zirconium silicide ZrSi₂ (space group #63), Cd_Si, the lowest of the inequivalent sites | r²SCAN (remark: not checked against measurements) | defect formation energy of dissolved Cd, chemical potentials fixed by bulk Cd and bulk Si 0.72 eV
interstitial Be impurity in hydrogenated silicon nitride dielectric (amorphous SiN:H, [H] = 20 at.%), charge +1, Fermi level at mid-gap, mean over cells' lowest sites | r²SCAN+rVV10 on r²SCAN geometries (remark: not checked against measurements; the glass is a bond-switching model; an electronic state is unsure; the glass settled further in some cells; the guest binds to a flaw of the glass in some cells) | solution energy with bulk beryllium as the reference state 0.09 eV | formation energy with μ_Be set to the energy of an isolated Be atom -3.79 eV
P_i in amorphous W₃₆Si₁₄N₅₀, relaxed from the largest voids, mean over sites | PBEsol on r²SCAN geometries (remark: not checked against measurements; a learned potential made the glass; the glass settled further at some sites) | solution energy with bulk phosphorus as the reference state -0.07 eV
nickel silicide Ni₂Si (space group #62), Nb_Si | optB86b-vdW on r²SCAN geometries (remark: not checked against measurements) | defect formation energy of dissolved Nb, chemical potentials fixed by bulk Nb and bulk Si 1.75 eV